DFT results

Cu [Fm-3m], solute Pt on the (111) surface, unreconstructed, with the B step (close-packed, with a triangular microfacet), on the vicinal (332) surface with terraces 11.7 Å wide, one Pt per 7.6 Å of step, with Pt as an adatom on the terrace, in an hcp hollow | GGA-PBEsol (remark: not checked against measurements; on a coarse k-mesh) | energy above its best site as an adatom on the terrace: 0.02 eV